formula, symmetry, case, functional, remark, result
Au3Ag2, P4/m, "(110) surface, 13.5 Å film", DFT (LDA), -, mean density of states in a window of roughly ±0.2 eV centred on EF 0.302 states/eV per atom
Li3BaNb4O12, Im-3, -, DFT-r2SCAN, -, a 7.720 Å
Sc2Te3, R-3c, "(0001) surface, 6.6 Å film", DFT-HSE06, -, average nearest-neighbor distance 2.746 Å; slab thickness between the outermost nuclei 3.811 Å; minimum atomic pair distance r_min 2.702 Å
In2AlBAs4, Amm2, "silicon atom occupying a boron lattice site, 1 in 4", DFT-HSE06, "doubtful: a missing or small moment may come from starting with too little spin, or none", calculated gap between the highest occupied and lowest unoccupied levels 0.000 eV; total spin magnetic moment of the cell 0.000 Bohr magnetons; maximum spin magnetic moment on a single atom 0.000 Bohr magnetons